Task: estimate the optB86b-vdW result for ordered ZnS0.8Te0.2 (space group #119).
Answer: mean electron mass 0.15 electron masses

Q: What does DFT-PBEsol give for a neutral Co vacancy in CoNiSi4 (space group P4/mmm) (under -1% of biaxial strain in the (001) plane, 24-atom cell)?
A: The mean outward shift of the defect site's first shell of neighbours is -0.027 Å and the largest shift of a host atom is 0.194 Å.

Task: estimate the DFT-PBEsol result for the (10-10) surface plane of hcp hafnium (11.0 Å film).
Answer: density of states within about 0.2 eV of the Fermi level 1.274 states/eV per atom

Task: estimate the PET-OMat-S (machine-learned potential) result for the (11-20) surface plane of SnGe2 (space group #156) (4.2 Å film, hydrogen-capped).
Answer: surface energy relative to the bulk and H2 molecules 0.272 J/m²